Formula & Symmetry & Method & Remark & E_form [eV per atom] \\
\hline
trigonal CuLiNaF₆ & P3̄1m, trigonal & N12 & doubtful: it includes the strain energy of another functional's geometry & -1.72 \\